Simulation summary

Task: estimate the HSE06 result for the (110) surface of melilite-type MnSr2Ge2O7 (GeO-terminated, with 2 O beneath, from the bulk band edges).
Answer: electron affinity (EA) 2.09 eV

Q: What does HSE06 give for the (0001) surface of Ba3IrC3N3 (No. 176) (Ba3IrC3N3-terminated, with Ba3IrC3N3 beneath, from the bulk band edges)?
A: The electron affinity (EA) is 1.30 eV.

Task: estimate the r2SCAN+rVV10 result for the (10-1) surface of Ba2SrSnSe4 (P2/m) (ending in Se over BaSr, from the bulk band edges).
Answer: electron affinity (EA) 1.87 eV

Q: What does r2SCAN give for the (01-1) surface of PbK2O2 (No. 2) (terminated by 2 K, with K2PbO3 beneath, from the bulk band edges)?
A: The electron affinity (EA) is 1.35 eV.

Q: What does HSE06 give for the (100) surface of CuAu-ordered AlGaAs2 (GaAs-terminated, with AlAs beneath, from the bulk band edges)?
A: The electron affinity (EA) is 3.74 eV.

Q: What does r2SCAN+rVV10 give for the (10-1) surface of Bi2Sr6PN (No. 14) (Sr-terminated, with Sr and Sr beneath, from the bulk band edges)?
A: The electron affinity (EA) is 1.37 eV.

Q: What does r2SCAN give for the (100) surface of K2Sn2O3 (I213) (ending in K4O2 over O, from the bulk band edges) (remark: The ionisation energy lies outside the usual range, so it may be wrong)?
A: The electron affinity (EA) is 0.03 eV.

Task: estimate the HSE06 result for the (100) surface of KZn(BH4)Cl2 (P21/m) (ending in half a plane of K over H and Cl, from the bulk band edges).
Answer: electron affinity (EA) -0.05 eV

Task: estimate the HSE06 result for the (0001) surface of Cs3W2Cl9 (P63/mmc) (ending in Cs over 3 Cl, from the bulk band edges).
Answer: electron affinity (EA) 2.08 eV

Q: What does r2SCAN give for the (001) surface of alpha-PbO2-type GeO2 (No. 60) (O-terminated, with Ge beneath, from the bulk band edges)?
A: The electron affinity (EA) is 5.27 eV.

Task: estimate the HSE06 result for the (100) surface of GaAgO2 (No. 33) (O-terminated, with Ga, AgO and AgGaO beneath, from the bulk band edges).
Answer: electron affinity (EA) 5.29 eV

Task: estimate the HSE06 result for the (001) surface of Bi2S6O21 (No. 2) (O-terminated, with O and S beneath, from the bulk band edges).
Answer: electron affinity (EA) 4.38 eV

Task: estimate the HSE06 result for the (010) surface of NbAlO4 (No. 13) (terminated by 2 O, with Al beneath, from the bulk band edges).
Answer: electron affinity (EA) 3.52 eV

Q: What does HSE06 give for the (110) surface of CuTb2Ge4O12 (No. 2) (O-terminated, with GeO, O and O beneath, from the bulk band edges) (remark: 4f levels left out)?
A: The electron affinity (EA) is 3.64 eV.

Task: estimate the HSE06 result for the (001) surface of yavapaiite-type BaHfP2O8 (terminated by a half layer of Ba, with O beneath, from the bulk band edges).
Answer: electron affinity (EA) -1.35 eV

Q: What does r2SCAN give for the (11-20) surface of PtNa2C2 (No. 164) (PtNa2C2-terminated, with PtNa2C2 beneath, from the bulk band edges)?
A: The electron affinity (EA) is 3.56 eV.